Q: What does PBEsol ΔSCF on r²SCAN+rVV10 geometries give for a surface Hf atom (bonded to 6 O, and to O of the adsorbate; 1.9 Å below the adsorbate-free surface's top heavy atom; one of 2 alike) beside intact adsorbed tricarbonyl(2,3-dimethylbutadiene)ruthenium on hydroxylated monoclinic HfO2(-111), with 2.3 terminal OH and 2.3 bridging OH per nm² (coverage 0.76 per nm²) (remark: its lab check passed, but had no case like this; less sure for a transition metal in a compound)?
A: The Hf 4f7/2 core-level shift with respect to the substrate line is 0.15 eV.